Simulation summary

Q: What does r2SCAN+D3(BJ) give for ordered ZrS0.5Se0.5Te in Pm?
A: The E_f is -1.39 eV atom⁻¹.

Q: What does r2SCAN meta-GGA give for rock-salt lead polonide?
A: The E_f is -0.36 eV atom⁻¹.